Calculations on rubidium lead mercury fluoride (Rb3PbHg2F9) (space group P-3m1) with r²SCAN shifted to the HSE06 gap yield a refractive index at long wavelengths of 1.65, an electronic permittivity of 2.73, a refractive index at 589 nm of 1.70, a birefringence at long wavelengths of 0.022, a birefringence at 589 nm of 0.030 and a Abbe number of 18.
Calculations on potassium silver neptunium selenide (K2Ag2NpSe4) (space group C2/m) with r²SCAN+rVV10 shifted to the HSE06 gap yield a refractive index at long wavelengths of 2.51, an electronic permittivity of 6.32, a refractive index at 589 nm of 2.85, a birefringence at long wavelengths of 0.269, a birefringence at 589 nm of 0.485 and an onset of direct absorption at 1 per μm of 1.67 eV.
Calculations on lithium barium bismuth selenide (LiBaBiSe3) (space group P21/m) with r²SCAN shifted to the HSE06 gap+SOC yield a refractive index at long wavelengths of 2.97, an electronic permittivity of 8.85, a refractive index at 589 nm of 3.70, a birefringence at long wavelengths of 0.183, a birefringence at 589 nm of 0.469 and an onset of direct absorption at 1 per μm of 1.56 eV.
Calculations on C15H16INO3 (space group P21) with r²SCAN+rVV10 shifted to the HSE06 gap yield a refractive index at long wavelengths of 1.72, an electronic permittivity of 2.95, a refractive index at 589 nm of 1.75, a birefringence at long wavelengths of 0.103, a birefringence at 589 nm of 0.112 and a Abbe number of 33.
Calculations on cesium mercury chloride (CsHg3Cl7) (space group C2/m) with r²SCAN+rVV10 shifted to the HSE06 gap yield a refractive index at long wavelengths of 1.93, an electronic permittivity of 3.72, a refractive index at 589 nm of 1.98, a birefringence at long wavelengths of 0.285, a birefringence at 589 nm of 0.317 and a Abbe number of 23.
Calculations on cesium silver scandium selenide (CsAg2Sc3Se6) (space group C2/m) with r²SCAN+rVV10 shifted to the HSE06 gap yield a refractive index at long wavelengths of 2.69, an electronic permittivity of 7.23, a refractive index at 589 nm of 3.10, a birefringence at long wavelengths of 0.070, a birefringence at 589 nm of 0.092 and an onset of direct absorption at 1 per μm of 2.35 eV.
Calculations on Li2ZrSn3S6 (space group C2/m) with r²SCAN shifted to the HSE06 gap yield a refractive index at long wavelengths of 3.10, an electronic permittivity of 9.64, a refractive index at 589 nm of 3.97, a birefringence at long wavelengths of 0.382, a birefringence at 589 nm of 1.122 and an onset of direct absorption at 1 per μm of 1.88 eV.
Calculations on aluminum fluoride (AlF3) (space group Cmcm) with r²SCAN shifted to the HSE06 gap yield a refractive index at long wavelengths of 1.33, an electronic permittivity of 1.77, a refractive index at 589 nm of 1.33, a birefringence at long wavelengths of 0.001, a birefringence at 589 nm of 0.001 and a Abbe number of 150. Experiment gives AlF3 (R-3c) a refractive index of 1.38 (average index).
Calculations on rubidium silver bismuth antimonide (Rb4Ag2BiSb) (space group Amm2) with r²SCAN+rVV10 shifted to the HSE06 gap yield a refractive index at long wavelengths of 2.68, an electronic permittivity of 7.16, a refractive index at 589 nm of 3.69, a birefringence at long wavelengths of 0.470, a birefringence at 589 nm of 1.009 and an onset of direct absorption at 1 per μm of 2.10 eV.
With r²SCAN+rVV10 shifted to the HSE06 gap, we obtain for RuXeF7 (space group P21/c) a refractive index at long wavelengths of 1.73, an electronic permittivity of 2.98, a refractive index at 589 nm of 1.77, a birefringence at long wavelengths of 0.173, a birefringence at 589 nm of 0.188 and a Abbe number of 24.
With r²SCAN+rVV10 shifted to the HSE06 gap, we obtain for BaPuBr6 (space group R-3) a refractive index at long wavelengths of 1.93, an electronic permittivity of 3.74, a refractive index at 589 nm of 2.15, a birefringence at long wavelengths of 0.032, a birefringence at 589 nm of 0.177 and an onset of direct absorption at 1 per μm of 2.12 eV.
With r²SCAN+rVV10 shifted to the HSE06 gap, we obtain for ReSbOF10 (space group Cmmm) a refractive index at long wavelengths of 1.58, an electronic permittivity of 2.51, a refractive index at 589 nm of 1.61, a birefringence at long wavelengths of 0.056, a birefringence at 589 nm of 0.059 and a Abbe number of 37.